| Crystal | Space group | Functional | Remark | Result |
|---|---|---|---|---|
| scheelite-type BaWO4 | - | derived from AMSET without the carriers' screening of phonons (r2SCAN's bands fitted to HSE06's, with spin-orbit coupling), and from the phonons' Boltzmann equation (r2SCAN+U) | - | peak figure of merit with holes at 900 K for the lattice scaled from 300 K 0.1204 |
| low-temperature tetragonal La2CoO4 | - | r2SCAN | - | density 6.89 g/cm³; energy above competing phases 28 meV/atom; cohesive energy 6.37 eV/atom |
| Heusler TbCu2In | - | PBEsol | 4f moments left out | magnetic moment 0.0 μB per atom |
| Nd2O2(CO3) | Cmcm | Boltzmann equation in the hybrid HSE06 | - | share of the lattice thermal conductivity that is tunnelling between modes at 300 K by the Boltzmann equation in HSE06 9.61 %; ratio of the best direction's lattice thermal conductivity to the worst's at 300 K by the Boltzmann equation in HSE06 1.17; lattice thermal conductivity in its worst direction at 300 K by the Boltzmann equation in HSE06 3.10 W/(m K); mean width of the phonons, as a share of their frequency, at 300 K by the Boltzmann equation in HSE06 5.20 %; mean lattice thermal conductivity at 300 K by the Boltzmann equation in HSE06 3.29 W/(m K); mean lattice thermal conductivity in HSE06 at 300 K in grains of 20 nm 1.77 W/(m K) |